{"formula": "BiGeTe3", "sg": "P-31m, No. 162", "case": "(10-12)-oriented surface, Te-terminated, with BiGe, Te, Te and Te beneath", "xc": "r2SCAN+rVV10", "outward displacement of the outermost Te atoms relative to the slab centre [Å]": -0.21}
{"formula": "Ag(NH3)Br", "sg": "P2_1/m, No. 11", "case": "(1 0 0)-oriented surface, Br-terminated, with 2 H beneath", "xc": "r2SCAN+rVV10", "outward displacement of the outermost Br atoms relative to the slab centre [Å]": -0.05}
{"formula": "CdGa2SnAs4", "sg": "I-42m, No. 121", "case": "(1 0 1)-oriented surface, terminated by half a plane of Cd, with As beneath", "xc": "r2SCAN+rVV10", "outward displacement of the outermost Cd atoms relative to the slab centre [Å]": -0.73}
{"formula": "Cs3CoBr5", "sg": "I4/mcm, No. 140", "case": "(1 0 0)-oriented surface, Cs-terminated, with 2 Br beneath", "xc": "r2SCAN+U+rVV10", "outward displacement of the outermost Cs atoms relative to the slab centre [Å]": 0.04}
{"formula": "LaPt2Sb2", "sg": "P21/m", "case": "(100) surface, ending in Sb over LaPtSb", "xc": "DFT-r2SCAN", "outward displacement of the outermost Sb atoms relative to the slab centre [Å]": 0.03}
{"formula": "tricopper silicide", "sg": "Pmmn, No. 59", "case": "(0 1 0)-oriented surface, terminated by half a plane of Cu, with CuSi beneath", "xc": "DFT-r2SCAN", "outward displacement of the outermost Cu atoms relative to the slab centre [Å]": -0.21}
{"formula": "CuNiCr2O8", "sg": "C2/m, No. 12", "case": "(1 1 2)-oriented surface, O-terminated, with 2 O, O and Cr beneath", "xc": "r2SCAN+U", "outward displacement of the outermost O atoms relative to the slab centre [Å]": 1.07}
{"formula": "double perovskite barium indium tantalate", "case": "(1 1 1)-oriented surface, terminated by half a plane of In, with BaO3 beneath", "xc": "DFT-r2SCAN", "outward displacement of the outermost In atoms relative to the slab centre [Å]": -0.43}
{"formula": "Cu3AsS4", "sg": "I-42m, No. 121", "case": "(1 0 2)-oriented surface, Cu3AsS4-terminated, with Cu3AsS4 beneath", "xc": "DFT-r2SCAN", "outward displacement of the outermost As atoms relative to the slab centre [Å]": 0.15}
{"formula": "Tl2Hg3S4", "sg": "C2/c, No. 15", "case": "(1 0 0)-oriented surface, TlS-terminated, with S beneath", "xc": "r2SCAN+rVV10", "outward displacement of the outermost S atoms relative to the slab centre [Å]": 0.11, "outward displacement of the outermost Tl atoms relative to the slab centre [Å]": -0.11}
{"formula": "La2TiVO6", "sg": "P2_1/c, No. 14", "case": "(0 1 0)-oriented surface, O-terminated, with O and La beneath", "xc": "r2SCAN+U", "outward displacement of the outermost O atoms relative to the slab centre [Å]": -0.27}
{"formula": "Co5Ga", "sg": "C2/m, No. 12", "case": "(1 1 0)-oriented surface, terminated by half a plane of Ga, with Co beneath", "xc": "DFT-r2SCAN", "outward displacement of the outermost Ga atoms relative to the slab centre [Å]": -0.09}
{"formula": "niningerite (magnesium monosulfide)", "case": "(2 1 0)-oriented surface, terminated by half a plane of MgS, with MgS beneath", "xc": "DFT-r2SCAN", "outward displacement of the outermost Mg atoms relative to the slab centre [Å]": -0.19, "outward displacement of the outermost S atoms relative to the slab centre [Å]": 0.10}
{"formula": "CaNi4Sn2", "sg": "I4/mcm, No. 140", "case": "(1 1 0)-oriented surface, terminated by half a plane of Ca, with Sn beneath", "xc": "DFT-r2SCAN", "outward displacement of the outermost Ca atoms relative to the slab centre [Å]": -0.24}
{"formula": "Ba2RhN2", "sg": "I4/mmm, No. 139", "case": "(1 1 0)-oriented surface, Ba2RhN2-terminated, with Ba2RhN2 beneath", "xc": "DFT-r2SCAN", "outward displacement of the outermost Ba atoms relative to the slab centre [Å]": -0.11, "outward displacement of the outermost N atoms relative to the slab centre [Å]": -0.20, "outward displacement of the outermost Rh atoms relative to the slab centre [Å]": 0.12}
{"formula": "wittichenite BiCu3S3", "case": "(0 1 0)-oriented surface, CuS-terminated, with Cu beneath", "xc": "DFT-r2SCAN", "outward displacement of the outermost S atoms relative to the slab centre [Å]": 0.22, "outward displacement of the outermost Cu atoms relative to the slab centre [Å]": -0.68}